DFT results

We ran r²SCAN+rVV10 on a regular Hf-O bond near the interface of orthorhombic Hf0.5Zr0.5O2(100) on amorphous SiO2 (0.2 Å into the orthorhombic Hf0.5Zr0.5O2 from interface 1, total charge 0, reaction: among the atoms of Hf-O + H2O, a step that breaks Hf-O, O-Si and O-H and forms O-H) (remark: one path at one site in one model; not checked against measurements) and found that its reaction energy ΔE$_{r}$ (E$_{FS}$ − E$_{IS}$) is 0.24 eV. We ran ωB97M-V//PBE0-D3(BJ) on the gas-phase reaction SiH2(CH3)2 → Si(CH3)2 + H2 (remark: this method missed its lab check on main-group barriers) and found that its enthalpy of activation at 298 K for a single step is 273.6 kJ mol⁻¹. We ran r²SCAN+rVV10 on a (100)-cut slab of B1-MgO (Fm-3m) with 8 cationic layers and vacuum on both sides (uncovered surfaces) (remark: not checked against measurements; the k-mesh can miss a band edge) and found that its χ (bulk CBM, two-surface average) is -0.28 eV. When Ag on Pt's site at the top of the slip by 1/6[11-2] on (111) in Pt in Fm-3m is calculated with PBEsol on r²SCAN geometries (remark: not checked against measurements), the segregation energy at the site closest to the fault plane (negative = bound) is -0.058 eV. When the reaction cyclo[CH(SiH3)CHCHCHCH]* → (Cp)* + SiH3* on Sc/Si-terminated ScSi(010) (axes c < a < b) is calculated with r²SCAN+rVV10//rev-vdW-DF2 (remark: the same calculation in rev-vdW-DF2 missed its lab check), the E$_{TS}$ relative to the gas-phase reactant is -1.86 eV. When an iridium-on-titanium substitution (IrTi) in titanium disilicide (TiSi$_{2}$) in #70 (a < b < c) is calculated with r²SCAN + defect scattering theory (remark: not checked against measurements), the orientationally averaged specific residual resistivity (dilute limit) is 29.4 μΩ cm per at.%, the residual resistivity increase per at.% of defects along [100], dilute limit is 26.1 μΩ cm per at.%, the b-axis residual resistivity per atomic percent in the dilute limit is 31.1 μΩ cm per at.% and the dilute-limit defect resistivity per at.% for current along c is 31.1 μΩ cm per at.%. When Sb on Se's site in 2H-MoSe2 in P63/mmc is calculated with DD-RSH-CAM (remark: a further charge may be stable; this method missed its lab check), the maximum stable charge state, q$_{max}$ is 0.00 e and the q$_{min}$ (lowest stable charge state) is -1 e. We ran r2SCAN on a Zn atom (neighbours O at 1.92, 1.94 and 2.22 Å; H at 1.62 Å; nearest metal Ga at 3.29 Å; 1.62 Å from the defect) at interstitial H (charge -1; as H on metal; nearest metals Zn at 1.6 Å, Ga at 1.8 Å, In at 3.0 Å, In at 3.2 Å and Zn at 3.3 Å) in amorphous In-Ga-Zn-O (In:Ga:Zn = 2:1:1) (remark: such values missed their lab check; a learned potential made the glass; usually not the lowest form at this charge) and found that its QCC C_Q for Zn-67 is 30.9 MHz and its asymmetry parameter η of the electric field gradient tensor is 0.49. When a Zn atom (bonded to 4 O; 2.45 Å from the defect) at interstitial H (charge +1; as a hydroxyl; nearest metals Zn at 2.4 Å, In at 2.5 Å, Zn at 2.6 Å, In at 2.7 Å and Ga at 3.0 Å) in amorphous In-Ga-Zn-O (In:Ga:Zn = 4:2:3) is calculated with LAK on r²SCAN geometries (remark: such values missed their lab check; a learned potential made the glass), the QCC C_Q for Zn-67 is 44.8 MHz. We ran r2SCAN on an In atom (bonded to 6 O at 2.10 to 2.31 Å) in amorphous In2O3 (defect-free, quenched sample 4) (remark: such values missed their lab check, which had only other elements; a learned potential made the glass) and found that its C_Q(¹¹⁵In) is 168 MHz and its asymmetry parameter η of the electric field gradient tensor is 0.69. When boron-doped HfO$_{2}$ in the polar Pca2_1 phase, B on 6.25% of cation sites with compensating V_O on 1.56% of O sites (σ = 0, Hf$_{30}$B$_{2}$O$_{63}$ SQS (one configuration), lowest path found for P reversal of 32 f.u., no constraint on the path) is calculated with r²SCAN+rVV10, the saddle-point volume per cation site is 33.16 Å³ and the calculated VBM–CBM gap (at the transition state) is 4.25 eV. When the etch step *OH + *OH → *O + H2O(g) (H2O forming from OH and a neighbouring OH; once the site has reacted with 2 HF) on bare tetragonal SrTiO3(001), TiO2-ended (1.21 nm² cell) is calculated with transition-state theory on ωB97M-V//r²SCAN+rVV10 (remark: not checked against measurements; the initial surface may have a lower form; the products lie above the transition state), the log10(k [s⁻¹]) of the activated step at 25 °C is -3.2, the log10(k [s⁻¹]) of the activated step at 250 °C is 3.7 and the log10(k [s⁻¹]) of the activated step at 600 °C is 7.3. When one CO molecule in Si$_{4}$O$_{5}$N$_{2}$ (amorphous) (bottleneck geometry for a single cell: centre to nearest atom of the empty glass 2.12 Å, ring composition 7 Si, 3 N and 4 O, shortest guest–glass separation C···O 2.42 Å) is calculated with r²SCAN+rVV10 (remark: a learned potential made the glass; for the intact gas, which may also react with the glass), the site-to-site jump distance across the barrier is 7.1 angstrom, the Δr$_{max}$ of the glass atoms (initial to final state of the jump) is 0.1 angstrom, the activation energy for that single hop out of the shallower well (coarser computational settings) is 1.50 eV and the energy barrier for that single jump from its lower-energy side at coarser settings is 2.14 eV. When gaseous Al(NH2)3 (name: triamidoaluminium) is calculated with CCSD(T)//ωB97X-D3(BJ) (remark: not checked against measurements), the adiabatic IP is 9.04 eV. When SiI* → I* + Si* on the Si-terminated (10$\bar{1}$2) surface of NbSi$_{2}$ is calculated with harmonic transition-state theory on rev-vdW-DF2 (remark: this method missed its lab check on barriers; the saddle is mainly another motion than the bond's breaking), the log10 k$_{b}$ (s⁻¹ per site, unit coverages) at 300 °C is 6.6. We ran optB88-vdW//rev-vdW-DF2 on Ru(C6H6)(chd) adsorbed on Ru/Si-terminated CsCl-type RuSi(110) (chd: 1,3-cyclohexadiene) (remark: the same calculation in rev-vdW-DF2 missed its lab check) and found that its ΔE$_{ads}$ (negative for stable adsorption) is -0.91 eV and its energy of formation from Ru(s), CH$_{4}$(g) and H$_{2}$(g) is 12.82 eV. We ran r²SCAN ΔSCF on the metal atom (of those within 4 Å) whose 1s level changes most at interstitial H (charge +1) in low-density a-InGaZnO$_{4}$ (ρ = 4.75 g/cm³) (remark: not checked against measurements; a learned potential made the glass; without the cell's charged background, about 0.2 eV higher per unit of positive charge; some sites include a lasting rearrangement of the glass) and found that its mean shift in Ga 2p core-electron binding energy (ΔCEBE) across 10 sites where the atom is gallium, measured from that element's average in the defect-free film is 0.28 eV, its minimum Ga 2p core-level binding-energy shift over 10 Ga sites (relative to the Ga mean in the defect-free film) is -0.32 eV, its Ga 2p core-level binding energy shift relative to the Ga average in the defect-free film (maximum over 10 sites where the atom is Ga) is 0.96 eV, its mean shift in In 3d core-electron binding energy (ΔCEBE) across 11 sites where the atom is indium, measured from that element's average in the defect-free film is 0.35 eV, its minimum In 3d core-level binding-energy shift over 11 In sites (relative to the In mean in the defect-free film) is 0.04 eV and its In 3d core-level binding energy shift relative to the In average in the defect-free film (maximum over 11 sites where the atom is In) is 0.71 eV. We ran LDA on rescaled PBEsol geometries on the (2 2 $\bar{1}$)-oriented surface of tungsten disilicide (WSi$_{2}$) (C11b structure, unreconstructed, vicinal to (110), third lowest-energy edge termination in PBEsol at midway chemical potentials, whose least coordinated atom is W with 5 neighbours, with 1 fewer Si atom per period than the crystal and its terraces would have) (remark: not checked against measurements) and found that its vacuum work function is 4.36 eV. When the reaction HfCl4 → HfCl3* + Cl* at a full inhibitor layer of (dimethylamino)trimethylsilane (bound by SiMe3(NMe2) + H* → SiC3H9* + C2H7N; 2.5 per nm²) on amorphous HfO$_{2}$ surface bearing 6.7 OH groups per nm² (lateral cell area: 1.19 nm²) is calculated with HSE06-D3(BJ)//r²SCAN+rVV10 (remark: not checked against measurements; one patch of a glass that a learned potential made), the reaction energy from the separated reactants to the adsorbed products is -1.73 eV. When the gas-phase dissociative ionization e⁻ + PF4 → PF3 + F⁺ + 2 e⁻ is calculated with CCSD(T)//ωB97X-D3(BJ) (remark: not checked against measurements), the thermodynamic energy threshold E$_{thr}$ at 0 K is 19.65 eV. When a 7-layer stack of BN in Ab Bc Ca Ab Bc Ca Ab stacking (sites lettered from the bottom, anions in capitals) is calculated with optB86b-vdW (remark: not checked against measurements), the calculated VBM–CBM gap is 3.58 eV. When SiFCH3(a) → SiCH3(a) + F(a) on the Si-terminated (111) face of NiSi2 is calculated with RPBE//rev-vdW-DF2 (remark: not checked against measurements), the ΔE of reaction with adsorbates at infinite separation is -0.32 eV. When the gas-phase ligand exchange SiH3N(CH3)2 + BCl3 → SiH2ClN(CH3)2 + BHCl2 is calculated with transition-state theory with Eckart tunneling on r²SCAN-D4//ωB97X-D3(BJ) (remark: not checked against measurements), the log₁₀[k$_{∞}$(100 °C)/(cm³ molec⁻¹ s⁻¹)] is -20.7, the log₁₀[k$_{∞}$(200 °C)/(cm³ molec⁻¹ s⁻¹)] is -19.5, the log₁₀[k$_{∞}$(300 °C)/(cm³ molec⁻¹ s⁻¹)] is -18.8 and the log₁₀[k$_{∞}$(400 °C)/(cm³ molec⁻¹ s⁻¹)] is -18.2. When an In atom (bonded to 6 O; 2.50 Å from the defect) at interstitial H (charge +1; as a hydroxyl; nearest metals In at 2.5 Å, In at 2.7 Å, Ga at 3.0 Å, In at 3.2 Å and In at 3.3 Å) in amorphous In-Ga-Zn-O (In:Ga:Zn = 1:4:1) is calculated with HSE06 on r²SCAN geometries (remark: such values missed their lab check, which had only other elements; a learned potential made the glass), the C_Q(¹¹⁵In) is -129 MHz.